r2SCAN shifted to the HSE06 gap predicts that Ge5F12 [P2_1/c] has a n(589 nm, E ⊥ ab) of 1.65, a refractive index nb at 589 nm of 1.65 and a refractive index at 589 nm for light polarized along a of 1.66.
r2SCAN shifted to the HSE06 gap gives LaC2IO6 [C2/c] a refractive index nb at 589 nm of 1.75, a n (λ = 589 nm, E at 17° to a) of 1.77 and a refractive index at 589 nm at 51° to the c axis of 2.11.
r2SCAN shifted to the HSE06 gap predicts that Ag5(BF4)F4 [I-4] has a n⊥c (λ = 589 nm) of 1.74 and an index of refraction along c at a wavelength of 589 nm of 1.72.
r2SCAN shifted to the HSE06 gap predicts that VO2F [Cc] has a refractive index nb at 589 nm of 2.18, a n (λ = 589 nm, E at 4° to a) of 2.18 and a refractive index n for 589 nm light polarised almost normal to the a–b plane of 2.43.
r2SCAN+rVV10 shifted to the HSE06 gap gives In2Se3 [I4_1/amd] a n⊥c (λ = 589 nm) of 3.18 and an index of refraction along c at a wavelength of 589 nm of 3.17.
r2SCAN shifted to the HSE06 gap predicts that KReF5 [C2/c] has a refractive index nb at 589 nm of 1.47, a n(589 nm) for E ⊥ bc of 1.48 and an index of refraction along c at a wavelength of 589 nm of 1.51.
r2SCAN+rVV10 shifted to the HSE06 gap predicts that RbKSiSeS2 [C2/m] has a refractive index nb at 589 nm of 1.91, a refractive index at 589 nm at 25° to the c axis of 2.01 and a n (λ = 589 nm, E at 12° to a) of 2.06.
r2SCAN+U shifted to the HSE06 gap predicts that LuCrO2 [P2/c] has a refractive index nb at 589 nm of 2.15, an index of refraction along c at a wavelength of 589 nm of 1.90 and a n(589 nm) for E ⊥ bc of 2.29.
r2SCAN+rVV10 shifted to the HSE06 gap predicts that TlPmCdCl6 [P-31c] has a n⊥c (λ = 589 nm) of 1.85 and an index of refraction along c at a wavelength of 589 nm of 1.84.
r2SCAN shifted to the HSE06 gap with spin–orbit coupling predicts that CaBiGaB2O7 [Cmm2] has a refractive index at 589 nm for light polarized along a of 2.08, a refractive index nb at 589 nm of 2.00 and an index of refraction along c at a wavelength of 589 nm of 2.05.
r2SCAN+U shifted to the HSE06 gap predicts that Na2CeNpBr8 [P-1] has a n (λ = 589 nm, E at 37° to a) of 1.71, a refractive index at 589 nm at 52° to the c axis of 1.78 and a refractive index at 589 nm at 38° to the c axis of 1.80.
r2SCAN+rVV10 shifted to the HSE06 gap predicts that (SOF3)(AsF6) [Pnma] has a refractive index at 589 nm for light polarized along a of 1.43, a refractive index nb at 589 nm of 1.41 and an index of refraction along c at a wavelength of 589 nm of 1.43.
r2SCAN+rVV10 shifted to the HSE06 gap predicts that NaTl2GaBr4 [P2/m] has a refractive index nb at 589 nm of 2.34, a n (λ = 589 nm, E at 25° to a) of 2.34 and a refractive index at 589 nm at 44° to the c axis of 2.37.
r2SCAN+rVV10 shifted to the HSE06 gap gives C5H6AgNO3 [P2_1/c] a n (λ = 589 nm, E at 30° to a) of 1.68, a refractive index nb at 589 nm of 1.76 and a refractive index at 589 nm at 52° to the c axis of 1.82.
r2SCAN shifted to the HSE06 gap gives Ag2CrO5 [C2/c] a refractive index (589 nm, nearly ⊥ bc plane) of 2.64, a refractive index nb at 589 nm of 2.68 and a refractive index at 589 nm at 6° to the c axis of 2.80.
r2SCAN+rVV10 shifted to the HSE06 gap predicts that CeYH2Cl4 [P-6m2] has a n⊥c (λ = 589 nm) of 1.87 and an index of refraction along c at a wavelength of 589 nm of 1.75.
r2SCAN+U shifted to the HSE06 gap gives Mg3Cr2O8 [C222_1] a refractive index at 589 nm for light polarized along a of 3.24, a refractive index nb at 589 nm of 3.27 and an index of refraction along c at a wavelength of 589 nm of 3.97.
r2SCAN+rVV10 shifted to the HSE06 gap predicts that C8H8Cl2N4Zn [Ccce] has a refractive index at 589 nm for light polarized along a of 1.80, a refractive index nb at 589 nm of 1.79 and an index of refraction along c at a wavelength of 589 nm of 1.80.
r2SCAN shifted to the HSE06 gap with spin–orbit coupling gives Ba2PbB6O12 [R-3] a n⊥c (λ = 589 nm) of 1.78 and an index of refraction along c at a wavelength of 589 nm of 1.70.
r2SCAN+U+rVV10 shifted to the HSE06 gap gives KNaCoBr4 [P2_1/m] a refractive index nb at 589 nm of 1.76, a refractive index at 589 nm at 9° to the c axis of 1.76 and a refractive index (589 nm, nearly ⊥ bc plane) of 1.77.
r2SCAN+rVV10 shifted to the HSE06 gap gives Sr5Te4S [I4/mmm] a n⊥c (λ = 589 nm) of 2.45 and an index of refraction along c at a wavelength of 589 nm of 2.44.
r2SCAN+rVV10 shifted to the HSE06 gap gives C14H20Cl2N4O4 [P-1] a refractive index at 589 nm at 22° to the c axis of 1.51, a n (λ = 589 nm, E at 18° to a) of 1.81 and an index of refraction at 589 nm along a principal axis tilted 28° from b of 2.13.
r2SCAN shifted to the HSE06 gap gives SrSnO3 [C222_1] a refractive index at 589 nm for light polarized along a of 1.90, a refractive index nb at 589 nm of 1.90 and an index of refraction along c at a wavelength of 589 nm of 1.94.
r2SCAN+rVV10 shifted to the HSE06 gap gives C4H16Cl6N2Sn [Pnnm] a refractive index at 589 nm for light polarized along a of 1.67, a refractive index nb at 589 nm of 1.68 and an index of refraction along c at a wavelength of 589 nm of 1.68.
r2SCAN+rVV10 shifted to the HSE06 gap predicts that SbPF6 [Pm] has a n(589 nm) for E ⊥ bc of 1.56, an index of refraction along c at a wavelength of 589 nm of 1.58 and a refractive index nb at 589 nm of 1.59.
r2SCAN shifted to the HSE06 gap gives CaAgPdF6 [C2/c] a n (λ = 589 nm, E at 13° to a) of 2.36, a refractive index at 589 nm at 13° to the c axis of 2.38 and a refractive index nb at 589 nm of 2.66.
r2SCAN+rVV10 shifted to the HSE06 gap predicts that RbBiIn2Br6 [R3] has a n⊥c (λ = 589 nm) of 2.24 and an index of refraction along c at a wavelength of 589 nm of 2.22.
r2SCAN shifted to the HSE06 gap gives Cs3AmF7 [Cm] a n(589 nm) for E ⊥ bc of 1.50, an index of refraction along c at a wavelength of 589 nm of 1.51 and a refractive index nb at 589 nm of 1.52.
r2SCAN shifted to the HSE06 gap predicts that Ag5Hg4P8Cl5 [C2/m] has a n(589 nm, E ⊥ ab) of 2.70, a refractive index at 589 nm for light polarized along a of 2.99 and a refractive index nb at 589 nm of 3.06.
r2SCAN+U shifted to the HSE06 gap gives PdCrF6 [R-3] a n⊥c (λ = 589 nm) of 2.15 and an index of refraction along c at a wavelength of 589 nm of 2.24.
r2SCAN+rVV10 shifted to the HSE06 gap predicts that C14H14BrNO5 [P2_1] has a refractive index nb at 589 nm of 1.63, a n (λ = 589 nm, E at 15° to a) of 1.72 and a refractive index at 589 nm at 11° to the c axis of 1.89.
r2SCAN+rVV10 shifted to the HSE06 gap predicts that La2Se3 [P21/m] has a refractive index at 589 nm at 4° to the c axis of 2.93, a refractive index (589 nm, nearly ⊥ bc plane) of 2.95 and a refractive index nb at 589 nm of 2.98.